Calculated properties

According to DFT-HSE06, ZnTi3C2 MAX phase has a N(E) within ~0.4 eV of EF of 0.301 states/eV per atom.
According to DFT-HSE06, Zr2ZnGa3 (space group R-3m) has a N(E) within ~0.4 eV of EF of 0.383 states/eV per atom.